{"formula": "trigonal KIrSe2", "sg": "P-3m1", "xc": "DD-RSH-CAM", "theoretical E_gap [eV]": 2.15}